Computed values

| crystal | symmetry | case | functional | result |
|---|---|---|---|---|
| AlS | P63/mmc | at 6 GPa | HSE06+D3 | cell length a 3.458 Å; lattice constant c 14.84 Å; ρ 2.552 g/cm^3; mean NN distance 2.263 Å; minimum distance from S to its nearest neighbors 2.263 Å; maximum first-shell bond length around sulfur 2.263 Å |
| HfNb$_{2}$N | P4/nmm | +2% (001) biaxial strain | r2SCAN | cell length a 3.342 Å; lattice constant c 11.03 Å; ρ 10.20 g/cm^3; mean NN distance 2.311 Å; minimum distance from N to its nearest neighbors 2.141 Å; maximum first-shell bond length around nitrogen 2.365 Å |